DFT results

Crystal & System & Method & Remark & Ru 3d5/2 XPS peak position on a Fermi-referenced binding-energy scale calibrated with one measured line [eV] & Ru 3d5/2 chemical shift referenced to the substrate's own Ru 3d5/2 line [eV] & Ru 3d5/2 core-level shift excluding final-state screening, relative to the same line of the substrate [eV] & Final-state contribution to the Ru 3d5/2 core-level shift relative to the substrate peak [eV] \\
\hline
bare Ru(0001) slab & surface Ru atom (bonded to 9 Ru, and to N and Ta of the adsorbate; 0.2 Å above the adsorbate-free surface's top heavy atom) beside intact adsorbed Ta(NMe2)5, areal coverage of 0.99 per square nanometer & r2SCAN ΔSCF on r2SCAN+rVV10 geometries & its lab check passed, but had no case like this; at best metastable, as a reacted form is lower & 279.78 & -0.22 & -0.24 & 0.02 \\